RPBE ΔSCF on r2SCAN+rVV10 geometries predicts that a surface Ru atom (bonded to 6 Al and 4 Ru, and to O and C of the adsorbate; 0.1 Å above the adsorbate-free surface's top heavy atom; one of 2 alike) beside reacted tricarbonyl(2,3-dimethylbutadiene)ruthenium (split into C8H10O2Ru (on Al and Ru) and CO (on Ru)) on clean RuAl(110) (coverage = 1.00/nm2) (remark: its lab check passed, but had no case like this; other products may be lower) has a Ru 3d5/2 binding energy shift relative to the substrate peak of 0.19 eV.